First-principles data

Formula, System, Method, d_min(Co-Rh) [Å], Nearest-neighbor Co-Co distance (shortest) [Å], Bader charge of the Co solute [e], Solute-induced expansion normal to the boundary (relative to the clean boundary) [Å], Magnetic moment of the Co solute [Bohr magnetons]
Co at the Σ9 (221)[1-10] symmetric tilt grain boundary in fcc Rh, "Rh-site substitution, solute areal density 4.62 nm⁻²", r²SCAN, 2.39, 2.69, 0.39, -0.16, 2.11